First-principles data

formula  functional  remark  result
amorphous In–Zn–Ga–Ge–O (20.7 at.% In, 9.5 at.% Zn, 8.3 at.% Ga, 2.9 at.% Ge and 58.7 at.% O)  r²SCAN  a learned potential made the glass  DC dielectric constant 13.9
amorphous Si–Al–Ca–O (21.1 at.% Si, 12 at.% Al, 3.3 at.% Ca and 63.6 at.% O)  r2SCAN+rVV10  a learned potential made the glass  mass density 2.531 g cm⁻³; Young's modulus of elasticity 78.9 GPa; mean cation coordination number 4.24; average nearest-neighbor bond length 1.771 Å; energy of formation ΔEf -3.06 eV per atom
amorphous AsTeSe (atomic ratio As:Te:Se = 25:51:24)  HSE  a learned potential made the glass  theoretical band gap (tail states excluded) 1.47 eV
amorphous La44Al25Hf23Sc8 oxide  r²SCAN  a learned potential made the glass  DC dielectric constant 20.1